DD-PBE0 on HSE06 geometries predicts that the point defect Cr_Si in sinoite (Si2N2O) (charge 0, spin 1, about C1 symmetry, nucleus: Cr with 1 O at 1.73 Å and 3 N at 1.82 to 1.84 Å, part of the defect and with the most spin) has a site spin magnetisation (Voronoi-cell integration) of 1.921 electrons. PBEsol on HSE06 geometries gives the Si_Ga–Va_As complex in zinc blende GaAs (#216) (charge +1, spin 1/2, about Cs symmetry, nucleus: Ga with 4 As at 2.44 to 2.49 Å, 4.04 Å from the atom with the most spin) (remark: this charge is never the stable one) a site spin magnetisation (Voronoi-cell integration) of 0.025 electrons. DD-PBE0 on HSE06 geometries predicts that the point defect Os_Hf in baddeleyite-type HfO2 (charge +3, spin 1/2, about C1 symmetry, nucleus: Hf with 7 O at 2.03 to 2.27 Å, 3.46 Å from the atom with the most spin) has a site spin magnetisation (Voronoi-cell integration) of 0.005 electrons. PBEsol on HSE06 geometries gives Sc on Hf's site next to Ta on Hf's site in HfZrO4 (Pc) (polar orthorhombic phase, Hf and Zr in alternate (001) planes, charge +1, spin 1/2, about C1 symmetry, nucleus: Hf with 7 O at 2.04 to 2.25 Å, 2.25 Å from the atom with the most spin) a site spin magnetisation (Voronoi-cell integration) of -0.009 electrons. DD-PBE0 on HSE06 geometries predicts that the In_Ge–Va_Ge complex in diamond-cubic Ge (#227) (at the measured lattice, charge 0, spin 1/2, about C2h symmetry, nucleus: Ge with 4 Ge at 2.44 to 2.45 Å, 4.13 Å from the atom with the most spin, mean of 4 alike) (remark: probably depends on the cell's size; sensitive to the k-mesh) has a site spin magnetisation (Voronoi-cell integration) of 0.014 electrons. DD-PBE0 on HSE06 geometries gives Fe on Y's site in cubic Y2O3 (Ia-3) (charge -2, spin 3/2, on the Y site with 6 O at a mean 2.28 Å, about C1 symmetry, nucleus: Fe with 3 O at 1.96 to 2.14 Å, part of the defect and with the most spin) a site spin magnetisation (Voronoi-cell integration) of 3.240 electrons. DD-PBE0 on HSE06 geometries predicts that the Zn_Si–Co_i complex in Si-I (charge 0, spin 1/2, about Cs symmetry, nucleus: Si with 4 Si at 2.33 to 2.39 Å and 1 Co at 2.46 Å, 2.46 Å from the atom with the most spin) (remark: the ground state is unsure; may be spin-contaminated) has a site spin magnetisation (Voronoi-cell integration) of 0.002 electrons. r2SCAN on HSE06 geometries predicts that the Mg_C–Sn_C complex in diamond (C) (charge +2, spin 1, about C3v symmetry, nucleus: C with 3 C at 1.49 to 1.62 Å, 1 Mg at 1.87 Å and 1 Sn at 2.29 Å, 3.1 Å from the atom with the most spin, mean of 3 alike) (remark: probably depends on the cell's size) has a site spin magnetisation (Voronoi-cell integration) of 0.148 electrons. PBEsol on HSE06 geometries gives the Ca_Zr–Ta_Zr complex in monoclinic ZrO2 (charge -2, spin 1/2, about C1 symmetry, nucleus: Zr with 7 O at 2.06 to 2.27 Å, 3.43 Å from the atom with the most spin) a site spin magnetisation (Voronoi-cell integration) of 0.020 electrons. PBEsol on HSE06 geometries predicts that the point defect Pd_Zn in wurtzite ZnO (#186) (charge 0, spin 1, about Cs symmetry, nucleus: Pd with 4 O at 2.12 to 2.14 Å, part of the defect and with the most spin) has a site spin magnetisation (Voronoi-cell integration) of 1.214 electrons. PBEsol on HSE06 geometries predicts that N on O's site next to Y on Ge's site in alpha-quartz GeO2 (P3121) (charge +1, spin 1/2, about C1 symmetry, nucleus: Y with 5 O at 2.05 to 2.81 Å and 1 N at 2.37 Å, part of the defect, 2.37 Å from the atom with the most spin) (remark: a lower, rearranged state exists) has a site spin magnetisation (Voronoi-cell integration) of 0.008 electrons. hybrid DFT (HSE06) gives Ta on Si's site in zinc-blende SiGe (F-43m) (an ordered alloy, charge 0, spin 1/2, about D2d symmetry, nucleus: Ta with 4 Ge at 2.53 Å, part of the defect and with the most spin) a site spin magnetisation (Voronoi-cell integration) of 0.801 electrons, a s-projected spin magnetization within the atom's PAW sphere of 0.151 electrons, a p contribution to the site's PAW-sphere spin magnetisation of -0.001 electrons, a d-orbital spin population in the atom's PAW sphere of 0.618 electrons and a f-electron spin density integrated over the atomic PAW sphere of -0.001 electrons. hybrid DFT (HSE06) gives In on P's site in zinc-blende InP (F-43m) (charge -1, spin 1/2, about Cs symmetry, nucleus: In with 4 P at 2.55 to 2.56 Å, 6.51 Å from the atom with the most spin, mean of 2 alike) a site spin magnetisation (Voronoi-cell integration) of 0.014 electrons, a s-projected spin magnetization within the atom's PAW sphere of 0.003 electrons, a p contribution to the site's PAW-sphere spin magnetisation of 0.009 electrons and a d-orbital spin population in the atom's PAW sphere of 0.004 electrons. PBEsol on HSE06 geometries gives Si on Al's site next to a vacancy of O in theta-Al2O3 (C2/m) (charge 0, spin 1/2, on the Al site with 4 O at a mean 1.77 Å and the O site with 3 Al at a mean 1.79 Å, about C1 symmetry, nucleus: Si with 3 O at 1.70 to 1.75 Å and 1 Al at 2.45 Å, part of the defect, 3.27 Å from the atom with the most spin) a site spin magnetisation (Voronoi-cell integration) of 0.164 electrons. r2SCAN on HSE06 geometries predicts that the F_O–H_i complex in zircon (ZrSiO4) (charge +1, spin 1/2, about C1 symmetry, nucleus: Si with 4 O at 1.60 to 1.73 Å, 3.11 Å from the atom with the most spin) (remark: this charge is never the stable one) has a site spin magnetisation (Voronoi-cell integration) of 0.001 electrons. PBEsol on HSE06 geometries gives the Al_Si–Be_Si complex in 4H-SiC (#186) (4H polytype, charge 0, spin 1/2, on the hexagonal site of Si and the quasi-cubic site of Si, about Cs symmetry, nucleus: Si with 4 C at 1.87 to 1.91 Å, 1.87 Å from the atom with the most spin, mean of 2 alike) (remark: the ground state is unsure; a mean over unlike nuclei or directions; may be spin-contaminated) a site spin magnetisation (Voronoi-cell integration) of 0.003 electrons. r2SCAN on HSE06 geometries gives Tc on Si's site in β-Si3N4 (P63/m) (charge 0, spin 1/2, about Cs symmetry, nucleus: Si with 4 N at 1.72 to 1.73 Å, 5.32 Å from the atom with the most spin, mean of 2 alike) a site spin magnetisation (Voronoi-cell integration) of 0.001 electrons. r2SCAN on HSE06 geometries gives the Al_Mg–Ti_Mg complex in rock salt MgO (charge +1, spin 1, about C2v symmetry, nucleus: O with 5 Mg at 2.08 to 2.12 Å and 1 Ti at 2.14 Å, 2.14 Å from the atom with the most spin, mean of 2 alike) a site spin magnetisation (Voronoi-cell integration) of 0.036 electrons. hybrid DFT (HSE06) gives Mg on Si's site next to interstitial Cu in α-quartz SiO2 (P3221) (charge +2, spin 3/2, about C1 symmetry, nucleus: Si with 4 O at 1.59 to 1.68 Å, 1.68 Å from the atom with the most spin) a site spin magnetisation (Voronoi-cell integration) of -0.014 electrons, a s-projected spin magnetization within the atom's PAW sphere of -0.004 electrons, a p contribution to the site's PAW-sphere spin magnetisation of -0.011 electrons and a d-orbital spin population in the atom's PAW sphere of -0.003 electrons. hybrid DFT (HSE06) gives the point defect S_O in β-Ga2O3 (charge +1, spin 1/2, on the O site with 3 Ga at a mean 1.91 Å, about C1 symmetry, nucleus: Ga with 5 O at 1.92 to 2.12 Å and 1 S at 2.32 Å, 2.32 Å from the atom with the most spin) (remark: this charge is never the stable one) a site spin magnetisation (Voronoi-cell integration) of -0.001 electrons, a s-projected spin magnetization within the atom's PAW sphere of -0.002 electrons and a p contribution to the site's PAW-sphere spin magnetisation of -0.003 electrons. hybrid DFT (HSE06) gives Ti on Hf's site next to a vacancy of Hf in HfSiO4 (I41/amd) (charge -1, spin 1/2, about C1 symmetry, nucleus: Hf with 8 O at 1.97 to 2.36 Å, 2.36 Å from the atom with the most spin) (remark: this charge is never the stable one) a site spin magnetisation (Voronoi-cell integration) of -0.008 electrons and a d-orbital spin population in the atom's PAW sphere of -0.007 electrons. r2SCAN on HSE06 geometries gives Ge on P's site in zinc-blende GaP (F-43m) (charge 0, spin 1/2, about C1 symmetry, nucleus: P with 4 Ga at 2.36 to 2.39 Å, 3.81 Å from the atom with the most spin) (remark: sensitive to the k-mesh) a site spin magnetisation (Voronoi-cell integration) of 0.048 electrons. PBEsol on HSE06 geometries gives Ca on Ga's site next to Sn on Ga's site in wurtzite GaN (P63mc) (charge +1, spin 1/2, about C1 symmetry, nucleus: Sn with 4 N at 2.00 to 2.05 Å, part of the defect, 4.9 Å from the atom with the most spin) a site spin magnetisation (Voronoi-cell integration) of 0.000 electrons. r2SCAN on HSE06 geometries gives the Si_Al–Zr_Al complex in wurtzite AlN (charge +1, spin 1/2, about C1 symmetry, nucleus: Si with 4 N at 1.73 to 1.79 Å, part of the defect, 3.25 Å from the atom with the most spin) a site spin magnetisation (Voronoi-cell integration) of 0.014 electrons. DD-PBE0 on HSE06 geometries gives the Zn_Sn–Va_O complex in tetragonal rutile SnO2 (charge +1, spin 1/2, about Cs symmetry, nucleus: Sn with 6 O at 2.02 to 2.15 Å, 2.15 Å from the atom with the most spin) a site spin magnetisation (Voronoi-cell integration) of -0.006 electrons. r2SCAN on HSE06 geometries gives the point defect Ni_Ti in anatase (TiO2) (charge -1, spin 1/2, about D2d symmetry, nucleus: Ti with 6 O at 1.93 to 2.03 Å, 2.99 Å from the atom with the most spin, mean of 4 alike) a site spin magnetisation (Voronoi-cell integration) of 0.003 electrons.